Calculated properties

C2I4O2Pt2 (space group #15), (001)-plane biaxial strain: -2.25% by HSE06+D3(BJ) -> computed min. direct gap 2.610 eV
C10H8Br2Cl2Bi2Pt (space group #2) by HSE06+D3(BJ) -> computed min. direct gap 0.773 eV
CB4Cl6O (space group #160) by GW (G0W0 from HSE06) -> computed min. direct gap 7.431 eV
CdIn2SiO6 (space group #146), uniaxial [0001] strain of +4.5% by evGW0@r2SCAN -> computed min. direct gap 2.777 eV